At the r2SCAN-D4/SMD//B3LYP-D4 level, the Si-C bond of SiF3-CH2F cleaved by water in aqueous solution (a cluster model of an as-made or plasma-treated low-k film) (associative route in pure H₂O, 3 explicit waters in addition to the reactants) (remark: this method missed its lab check) shows a ΔG(separated reactants → reactant complex) at 25 °C of 26.5 kJ mol⁻¹, a ΔG‡(TS1) vs. separated reactants (Si–O formation + H transfer, 25 °C) of 36.9 kJ mol⁻¹, a free energy ΔG of the reaction intermediate referenced to infinitely separated reactants (adduct, 25 °C) of -4.6 kJ mol⁻¹, a free energy of the second transition state (Si–C bond breaking and hydrogen transfer) relative to the isolated reactants at 25 °C of 108.6 kJ mol⁻¹ and a Gibbs free energy of the product complex relative to the separated reactants at 25 °C of -101.0 kJ mol⁻¹. At the LC-ωPBE-D3(BJ)/SMD//B3LYP-D4 level, H3PO4-induced W–N bond rupture in the oxidized tungsten nitride surface model WO2(OH)-NHWO2OH under aqueous conditions (extra explicit waters: 3, etchant: 1 M, path: new group binds to the metal first) (remark: this method missed its lab check; includes the metal's uptake of water; the metal may hold too few waters; forms with a further bridge, which can be much lower, were left out) shows a ΔG(separated reactants → reactant complex) at 25 °C of -51.4 kJ mol⁻¹, a ΔG‡(TS1) vs. separated reactants (W–O formation + H transfer, 25 °C) of -30.1 kJ mol⁻¹, a ΔG for forming the first intermediate, with the bond unbroken and a new non-water ligand on the metal, from the separate reactants at 25 °C of -77.2 kJ mol⁻¹, a Gibbs free energy change ΔG on going from the separated reactants to the second TS (W–O bond formation) at 25 °C of -54.1 kJ mol⁻¹, a G_rel of intermediate 2 after coordination of a new non-water ligand to the metal and before bond cleavage (25 °C, reference: separated reactants) of -69.4 kJ mol⁻¹ and a Gibbs free energy of the product complex relative to the separated reactants at 25 °C of -125.3 kJ mol⁻¹. At the LC-ωPBE-D3(BJ)/SMD//B3LYP-D4 level, the aqueous cleavage of the Ga-O bond of Ga(OH)2(H2O)-OIn(OH)2(H2O) (a cluster model of an oxide of In, Ga, Zn or Sn, such as IGZO or ITO) by H2O2 (keeping its O-O bond) (extra explicit waters: 3, etchant: 1 M, path: new group binds to the metal first) (remark: this method missed its lab check; includes the metal's uptake of water; the metal may hold too few waters; forms with a further bridge, which can be much lower, were left out) shows a ΔG(separated reactants → reactant complex) at 25 °C of -41.8 kJ mol⁻¹, a ΔG‡(TS1) vs. separated reactants (Ga–O formation + H transfer, 25 °C) of -23.0 kJ mol⁻¹, a relative Gibbs energy ΔG of the intermediate (bond uncleaved, incoming non-water group bound to the metal, 25 °C, separated reactants as zero) of -35.1 kJ mol⁻¹, a G(TS2) − G(separated reactants) for the Ga–O bond-breaking step at 25 °C of 0.8 kJ mol⁻¹ and a Gibbs free energy of the product complex relative to the separated reactants at 25 °C of -20.1 kJ mol⁻¹. According to ωB97M-V/SMD//B3LYP-D4, Si-N bond cleavage in SiH(OH)2-NHSiH3 (silicon nitride cluster model) by HO2⁻ in water, O-O bond of HO2⁻ retained (with 3 extra explicit water molecules and 1 M etchant, via an associative route) (remark: this method missed its lab check) has a ΔG(separated reactants → reactant complex) at 25 °C of -10.7 kJ mol⁻¹, a relative Gibbs energy of TS1 (Si-O formation, 25 °C, separated reactants taken as zero) of 17.4 kJ mol⁻¹, a Gibbs free energy of the first intermediate (adduct) relative to the separated reactants at 25 °C of 6.4 kJ mol⁻¹, a relative Gibbs energy of TS2 (hydrogen transfer, 25 °C, separated reactants as zero) of 25.4 kJ mol⁻¹, a Gibbs free energy of the second intermediate (adduct) relative to the separated reactants at 25 °C of 12.3 kJ mol⁻¹ and a free energy of the third transition state (Si-N bond breaking) with respect to the isolated reactants at 25 °C of 12.6 kJ mol⁻¹.